Simulation summary

| formula | space group | case | method | remark | result |
|---|---|---|---|---|---|
| Ba2SbTaO6 | P4/mmm | - | MACE-MPA-0 (machine-learned potential) | - | lowest optical phonon frequency at Γ (imaginary shown as negative) -149.9 cm⁻¹ |
| SbCl3 | - | sheet | hybrid DFT (HSE06) | - | computed energy band gap 3.68 eV |
| barium gold iron arsenide BaAuFeAs2 | F222, No. 22 | - | PET-OMat-S (machine-learned potential) | - | highest Γ-point phonon frequency of the simulation cell 184.9 cm⁻¹ |
| lead aluminum zirconium oxide PbAl2ZrO6 | P4/mmm, No. 123 | - | SCAN | - | volume 10.1 Å³/atom |
| CsCrP2Se7 | C2, No. 5 | at 1 GPa | DFT-PBE | - | max. atomic spin moment m_s 2.829 Bohr magnetons |
| Rb2Mg8YLuSb8 | C2/m | - | TPSS | - | computed direct band gap 0.542 eV |
| Ti2GaAl | Cmmm | - | DFT (LDA) | - | ΔH_f -0.50 eV per atom |
| CsCl-type RhAl | - | at 10 GPa | DFT-PBE | - | volume 13.0 Å³/atom |
| calcium cobalt chloride CaCoCl5 | C2/c, No. 15 | - | DFT-PBE | - | max. atomic spin moment m_s 0.649 Bohr magnetons |
| GaAlAsSb | R3m, No. 160 | - | DFT (r2SCAN) | - | computed energy band gap 0.80 eV |
| BeCu4O6 | R-3m | - | optB88-vdW | doubtful | ΔH_f -0.95 eV per atom |
| hafnium zirconium niobium nitride HfZr2Nb2N5 | R3m, No. 160 | at 16 GPa | r²SCAN+SOC | - | average DOS within approximately ±0.2 eV of the Fermi level 0.321 states/eV per atom |
| lithium tantalum niobium oxide Li2TaNbO6 | R-3, No. 148 | +0.8% uniaxial deformation along [1-100] | MACE-MPA-0 (machine-learned potential) | - | strain energy per atom 0.483 meV per atom; applied uniaxial stress (σ > 0 for tension) 1.742 GPa |
| cobalt lead nitride Co3PbN | Pm-3m, No. 221 | - | DFT-PBEsol | without LO-TO splitting | highest Γ-point phonon frequency 478 cm⁻¹ |
| Mg4GeSiO8 | P3m1, No. 156 | +0.8% uniaxial deformation along [0001] | DFT-PBEsol | - | computed direct band gap 3.851 eV |
| ordered AlP0.6As0.4 | R3m, No. 160 | ε_biax = +1.5% in the (0001) plane | DFT-PBEsol | - | lattice constant a 3.986 Å; lattice parameter c 47.71 Å; calculated density 2.866 g/cm³; mean nearest-neighbour (NN) spacing 2.396 Å; minimum distance from P to its nearest neighbors 2.372 Å; largest P–ligand distance in the first coordination shell 2.415 Å |
| scandium indium aluminum nitride Sc2InAl2N5 | C2/m, No. 12 | - | PET-OMat-S (machine-learned potential) | - | shear modulus (VRH average) 120.8 GPa; VRH Young's modulus 302.6 GPa; highest Γ-point phonon frequency of the simulation cell 688.0 cm⁻¹; energy relative to the Imm2 ordering with 37% unlike pairs 0.228 meV per atom; polycrystalline Poisson's ratio ν (Hill average) 0.252; aggregate compressional wave velocity V_P 8.420 km/s |
| CdZnSSe | P3m1, No. 156 | ε_biax = +1.2% in the (0001) plane | Stillinger-Weber (force field) | - | volume 24.2 Å³/atom |
| iron rhodium oxide FeRhO4 | - | two-dimensional structure, fixed FeCoO4 cell | DFT-PBEsol | - | workfunction 7.29 eV |
| WMoS4 | P-6m2 | +0.5% biaxial strain in the (0001) plane | DFT-PBE | doubtful: it includes the strain energy of another functional's geometry | strain energy per atom -2.962 meV per atom |
| Pt4Pd2GeSi2 | Immm, No. 71 | -1.5% uniaxial deformation along [010] | DFT-PBE | - | computed energy band gap 0.00 eV |
| copper nickel fluoride CuNiF4 | Cmmm, No. 65 | +3% uniaxial deformation along [100] | DFT-PBE | doubtful | average DOS within approximately ±0.2 eV of the Fermi level 0.632 states/eV per atom; DOS spin polarization near E_F 94.25 %; max. atomic spin moment m_s 1.567 Bohr magnetons; strain energy per atom 5.461 meV per atom; applied uniaxial stress (σ > 0 for tension) 4.392 GPa |
| CuVO2F2 | P21/c | - | DFT (r2SCAN) | - | max. atomic spin moment m_s 0.770 Bohr magnetons |
| ZnSiN2 | R3m, No. 160 | - | DFT-PBE | - | volume 10.8 Å³/atom |